{"compound": "monoclinic PdAsTe4", "space_group": "No. 10", "method": "r2SCAN+rVV10", "Fermi-level DOS including spin-orbit effects [per eV per atom]": 0.52}
{"compound": "rhombohedral zirconium carbide (Zr3C2)", "space_group": "No. 166", "method": "r2SCAN", "shear modulus G [GPa]": 68.2, "Young's modulus E [GPa]": 177, "Poisson's ratio σ": 0.29, "ρ [g/cm3]": 6.29, "bulk modulus under hydrostatic loading [GPa]": 141, "A^U": 4.1}
{"compound": "monoclinic EuRh(PO4)2", "space_group": "No. 12", "method": "r2SCAN", "number of 5d electrons per europium atom in filled states": 0.9, "centroid of the occupied Eu 5d PDOS (EF = 0) [eV]": -4.74, "number of 4f electrons per europium atom in filled states": 6.4, "centroid of the occupied Eu 4f PDOS (EF = 0) [eV]": -0.97, "number of 4d electrons per rhodium atom in filled states": 7.2, "centroid of the occupied Rh 4d PDOS (EF = 0) [eV]": -2.52}
{"compound": "K2HgCdBr6", "space_group": "R3", "method": "r2SCAN+rVV10", "principal EFG component Vzz at the Cd site [×10²¹ V/m²]": 1.49, "EFG asymmetry parameter η at the Cd site": 0.00}
{"compound": "monoclinic intermetallic Sr2AgIn", "space_group": "No. 11", "method": "r2SCAN", "interband ε2 at 3 eV": 6.1, "interband ε2 at 5 eV": 3.1}
{"compound": "cubic intermetallic LaMgPt4", "space_group": "No. 216", "method": "r2SCAN", "stiffness coefficient c11 [GPa]": 226, "stiffness coefficient c12 [GPa]": 131, "stiffness coefficient c44 [GPa]": 62.8}
{"compound": "Cs2Li2P2S6", "space_group": "C2/m", "method": "r2SCAN+rVV10 shifted to the HSE06 gap", "long-wavelength refractive index": 1.99, "ε∞": 3.98, "refractive index at 589 nm": 2.06, "birefringence Δn at long wavelengths": 0.101, "Δn at 589 nm": 0.109, "Abbe number Vd": 21}
{"compound": "C12H19NNiSi", "space_group": "P-1", "method": "r2SCAN+rVV10", "formation energy relative to the convex hull [meV/atom]": 194, "cohesive energy [eV/atom]": 4.52, "ρ [g/cm3]": 1.41}
{"compound": "cubic potassium uranium tin oxide (K2USnO6)", "space_group": "No. 225", "method": "HSE06", "calculated minimum direct band gap [eV]": 3.79, "calculated band gap including spin-orbit coupling [eV]": 3.41, "calculated min. direct gap (incl. SOC) [eV]": 3.42}
{"compound": "Mg4Ir2SnGe", "space_group": "P-6m2", "method": "r2SCAN", "L*": 75, "CIE a*": 1, "yellowness (b*)": 5, "CIELAB chroma C*": 6}
{"compound": "NiPd6Au2", "space_group": "C2/m", "method": "r2SCAN", "formation energy per atom [eV/atom]": -0.04}
{"compound": "orthorhombic intermetallic Sr2MgAu2Zn", "space_group": "No. 72", "method": "r2SCAN", "interband ε2 at 3 eV": 4.7, "interband ε2 at 5 eV": 4.6}
{"compound": "monoclinic Sr2V3O8(OH)", "space_group": "No. 11", "method": "r2SCAN+U shifted to the HSE06 gap", "energy at which direct absorption first reaches 1 per micrometre [eV]": 3.88, "calculated excess of the optical onset over the energy gap [eV]": 0.75, "energy at which direct absorption first reaches 10 per micrometre [eV]": 4.13, "linear absorption coefficient (direct transitions, 589 nm) [per μm]": 0.00, "ideal PCE at 0.5 μm absorber thickness (direct transitions only) [%]": 0.4}
{"compound": "ZrPd6Pt5", "space_group": "Immm", "method": "r2SCAN", "spectral extent of optical hyperbolicity [eV]": 0.00, "mean imaginary part of the interband dielectric function from 800 to 2500 nm": 67}
{"compound": "triclinic C10H10O4", "space_group": "No. 2", "method": "HSE06", "calculated E_gap [eV]": 2.45}
{"compound": "Ta5NbIr2", "space_group": "P-4m2", "method": "r2SCAN", "minimum tantalum–niobium bond distance d_min [angstrom]": 2.56, "distance between nearest tantalum atoms [angstrom]": 2.57, "minimum tantalum–iridium bond distance d_min [angstrom]": 2.86}